Calculations on oxygen interstitial (O_i) in a-In-Ga-Zn-O with In:Ga:Zn = 1:1:4 (site-averaged, EF at the CBM, relative to ½O2) with r²SCAN (remark: a learned potential made the glass; not checked against measurements, and a related check on crystals missed) yield a formation energy in charge state 0 of 0.74 eV and a formation energy in charge state -2 of -0.96 eV.
Calculations on a Si atom (in C6H18N3Si; bonded to 3 N, and to 3 Co of the surface) of reacted SiH(NMe2)3 (split into C6H18N3Si (on Co) and H (on Co)) on clean Co(0001) (areal coverage of 1.19 per square nanometer) with PBEsol ΔSCF on r²SCAN+rVV10 geometries (remark: not checked against measurements; other products may be lower) yield a core-level Si 2p3/2 binding-energy shift (relative to Si bonded to H and 3 N in gaseous SiH(NMe2)3, after adding the adsorbate-free surface's work function) of -0.34 eV.
Calculations on the gas-phase reaction SbF3 + H2O → SbF2(OH) + HF with transition-state theory on CCSD(T)//PBE0-D3(BJ) (remark: not checked against measurements; the barrier from the reactants' complex may be much higher) yield a log10 of the pseudo-first-order rate constant in s⁻¹ at 100 Pa of co-reactant and 200 °C of -1.1, a log10 of the pseudo-first-order rate constant in s⁻¹ at 100 Pa of co-reactant and 300 °C of -0.4 and a log10 of the pseudo-first-order rate constant in s⁻¹ at 100 Pa of co-reactant and 400 °C of 0.1.
With RPBE on rescaled rev-vdW-DF2 geometries, we obtain for Ga substituting for one Al atom at a depth of 4.0 Å in Al-terminated Al3Ti(110) (remark: the same calculation in rev-vdW-DF2 missed its lab check on pure metals) a substitution energy E_sub with GaH3 gas minus 3/2 H2 as the Ga reservoir and solid Al as the Al reservoir of -1.19 eV.